Q: What does r²SCAN+rVV10 give for an initially pristine (10-10) surface of β-Si3N4 in which 2.3 nitrogen atoms per nm² have each been exchanged for 3 Br (1.32 nm² cell) (remark: a rebuilt layer, which a real surface needn't reach; from a provisional projection)?
A: The mean ICOHP per Br–Si bond, added Br with 1 Si neighbours is -6.96 eV and the mean ICOBI per Br–Si bond, added Br with 1 Si neighbors is 0.91.